First-principles data

At the PBE level, HfZrTi2S8 in P2 (remark: doubtful) shows an average ε_∞ of 15.61. According to PBEsol, a (110)-oriented Heusler TiCo2Sn surface in Fm-3m, no. 225 (4.2 Å thick film) has a density of states within about 0.2 eV of the Fermi energy of 0.934 states/eV per atom and a largest local magnetic moment (spin contribution) of 0.000 μ_B.